- splitting of chemisorbed SiClF₂ into adsorbed SiF₂ and a chlorine adatom on Si-terminated Mo₅Si₃(110): r2SCAN+rVV10//rev-vdW-DF2 (remark: not checked against measurements) ΔE of reaction with adsorbates at infinite separation -0.63 eV
- isolated neutral Se–I atom pair, ΔE = E_pair − ΣE_atom, lowest electronic state identified: scalar-relativistic CCSD(T) (remark: not checked against measurements) pair potential V(r) at r = 2.4 Å -2.027 eV
- gas-phase ion-pair formation e⁻ + Si(NMe2)2(NEtMe) → Si(NMe2)(NEtMe)⁺ + NMe2⁻ + e⁻: ωB97M-V//ωB97X-D3(BJ) (remark: not checked against measurements) thermochemical onset at 0 K 8.85 eV
- cobalt-doped HfO₂ in the polar Pca2_1 phase, Co on 3.12% of cation sites with compensating V_O on 1.56% of O sites, zero stress, one Hf₃₁CoO₆₃ special quasirandom structure (SQS): DFT (LDA) (remark: not checked against measurements; the gap is narrow, which makes responses unsure) Hill-averaged bulk modulus 227 GPa, G_VRH 111 GPa
- bare (0001) face of ruthenium, reaction Ta(NMe2)5 → C10H29N5Ta* + H* (by C-H scission; Ta(NMe2)5 = pentakis(dimethylamido)tantalum) at a full inhibitor layer of butanethiol (bound by BuSH → C4H9S* + ½ H2; 5.7 per nm²), 1.57 nm² supercell, gas pressure 10 Pa: transition-state theory on r2SCAN+rVV10 (remark: not checked against measurements; a surface atom is drawn up, over an unknown barrier; from a constrained structure, not a true saddle; the final products' energy is unknown; with estimated vibrations) base-10 logarithm of the per-site net rate in s⁻¹ at 150 °C, assuming no competing reactions -73.5, base-10 logarithm of the per-site net rate in s⁻¹ at 250 °C, assuming no competing reactions -60.7, base-10 logarithm of the per-site net rate in s⁻¹ at 350 °C, assuming no competing reactions -51.9
- an extra Rh atom in amorphous SiO2, charge +3, Fermi level at mid-gap, mean over cells' lowest sites: PBEsol on r2SCAN geometries (remark: not checked against measurements; a learned potential made the glass; this method may prefer other sites) solution energy relative to bulk Rh 10.30 eV, incorporation energy relative to an isolated Rh atom 3.63 eV
- TaN [P-6m2, hexagonal], freestanding 0.44 nm thick membrane with (11-20) surface orientation, made, thickness 3 ML, temperature 300 K, current direction [1-100]: RPBE on rescaled r2SCAN geometries (remark: not checked against measurements) ballistic conductance per width G/W at -0.2 eV relative to the Fermi level 3.82 G₀/nm, ballistic conductance per width G/W at -0.1 eV relative to the Fermi level 3.42 G₀/nm, ballistic conductance per width G/W at +0.1 eV relative to the Fermi level 3.02 G₀/nm, ballistic conductance per width G/W at +0.2 eV relative to the Fermi level 3.29 G₀/nm
- rutile TiO₂ with 2 Ti replaced by Sc and 1 oxygen vacancy in a supercell of 8 formula units, most energetically favorable configuration examined, (101) film epitaxially constrained to the SnO₂ lattice, symmetry P1, ideal rutile parent-cell axes: PBEsol on r2SCAN+rVV10 geometries (remark: this method missed its lab check) optical dielectric constant ε_opt (E ∥ a) 5.62, high-frequency dielectric constant along b 5.65, clamped-ion dielectric constant in the c direction 6.40
- V_O+2H complex in a-InGaZnO (In:Ga:Zn = 3:1:1), site mean: hybrid DFT (HSE06) (remark: a learned potential made the glass; not checked against measurements) reaction energy per H for filling the vacancy from H₂ gas (negative = favorable), charge state 0 when empty and 0 when filled, Fermi level at the CBM 0.23 eV, reaction energy per H for filling the vacancy from H₂ gas (negative = favorable), charge state +2 when empty and 0 when filled, Fermi level at the CBM 0.39 eV
- non-crystalline HfO₂ with 6.7 surface OH groups per square nanometer, MoF6 adsorbed, lateral cell area: 1.19 nm²: HSE06-D3(BJ)//r2SCAN+rVV10 (remark: not checked against measurements; includes a rearrangement of the surface; one patch of a glass that a learned potential made) energy change on adsorption of the intact molecule (negative if bound) -2.51 eV
- the reaction MoBr3* → MoBr2* + Br* on Si-terminated Mo3Si(110): optB88-vdW//rev-vdW-DF2 (remark: the same calculation in rev-vdW-DF2 missed its lab check) activation barrier relative to the adsorbed reactant 0.16 eV
- a-Ga₂O₃, O atom (bonded to 3 Ga at 1.80 to 2.14 Å) (the lower in coupling of 2 such), quenched sample no. 4, free of defects: HSE06 on r2SCAN geometries (remark: such values missed their lab check; a learned potential made the glass) C_Q(¹⁷O) 5.15 MHz
- cubic Y₂O₃ [Ia-3, cubic], nitrogen incorporated on the oxygen sublattice: hybrid DFT (HSE06) (remark: a further charge may be stable; not checked against measurements) highest stable charge state 3 e, minimum stable charge state -1 e
- gas-phase reaction Al(EtCp)I2 → AlHI2 + cyclo[C(CHCH3)CHCHCHCH]: rev-vdW-DF2//PBE0-D3(BJ) (remark: the same calculation in ωB97M-V missed its lab check on main-group barriers; the saddle lies below the separated products; a bond opens before this saddle, over an unknown barrier) enthalpy of activation at 298 K for a single step 147.9 kJ mol⁻¹
- MeSO3H adsorbed on Si(100)-(2×1), with one Cl on each dimer atom, coverage 0.85 per nm², intact: ωB97M-V//r2SCAN+rVV10 (remark: not checked against measurements) Ead (negative values indicate attraction to the surface) -0.32 eV
- S substituting for Al at the coincidence interface of Al-terminated θ-CuAl2(001) with Ti(0001), most stable site, one solute atom per 1.08 nm², matched at 3:15 surface cells, rotated by 15°, Ti strained by 0.1% and -3.6%: DFT (r2SCAN) (remark: an idealized interface, with no sites tried inside the Ti; the partner has distorted; a lower, rearranged form isn't counted; the host has moments that may be an artifact; the interface was relaxed in a higher electronic state) minimum S-Ti distance from the solute 2.32 Å, minimum S-Al distance from the solute 2.89 Å, minimum S-Cu distance from the solute 3.19 Å, Voronoi volume of the S solute 15.8 Å3